Calculated properties

With HSE, we obtain for three-coordinated Si defect (2 × Si, 1 × O neighbors) near the interface of Si(001) with SiO₂ (1.2 Å into the Si from interface 1, total charge +1, reaction: Si-H → bare Si + H in a nearby bond) (remark: one path at one site in one model; this method missed its lab check) an energy of the transition state relative to the neutral passivated site alone and a hole at the valence edge of Si of 2.53 eV and an energy of the final state relative to the neutral passivated site alone and a hole at the valence edge of Si of 2.06 eV.